Simulation summary

Q: What does r2SCAN give for the (110) surface of antiperovskite Sc3AlC (Pm-3m)?
A: The surface energy γ is 1.86 J/m2.

Task: estimate the r2SCAN result for the (111) surface of ZrMnPt6 (P4/mmm).
Answer: surface energy γ 2.12 J/m2

Task: estimate the r2SCAN result for the (22-1) surface of petedunnite (CaZnSi2O6) (C2/c).
Answer: surface energy γ 1.13 J/m2

Q: What does r2SCAN+rVV10 give for the (40-1) surface of TeCl (C2/m)?
A: The surface energy γ is 0.18 J/m2.